DFT results

According to r2SCAN+rVV10, C24H26N2O14Zn2 (space group P-1) has an elastic constant (C44) of 10.5 GPa, an elastic constant (C55) of 20.7 GPa, an elastic constant (C66) of 8.7 GPa, an elastic constant (C14) of 0.0 GPa, an elastic constant (C15) of -4.1 GPa and an elastic constant (C16) of -2.0 GPa.
At the r²SCAN level, Fr3 H7 W1 (space group Fmm2) shows a gap slope with pressure of -10.1 meV/GPa, a calculated gap slope with log volume of 0.21 eV, a calculated least direct gap slope with log volume of -0.15 eV, a log moment slope with log volume of 0.07 and a hydrostatic bulk modulus of 20.4 GPa.
According to r²SCAN, Co1 Pt3 V2 (space group Cmmm) has a mean Bader basin volume (V) of 9.6 Å³, a mean Bader basin volume (Co) of 10.9 Å³ and a mean Bader basin volume (Pt) of 18.0 Å³.
According to r²SCAN, Ca3 Pt2 (space group R-3) has a volume of 25.0 Å³/atom.